DFT results

Compound, Symmetry, Theory, Excess enthalpy over a mechanical mixture of R3m Pb4SnSe3Te2 and R3m Pb4SnSe3S2 [meV/atom]
Pb4SnSe3TeS, Pm, GGA-PBEsol, 19.52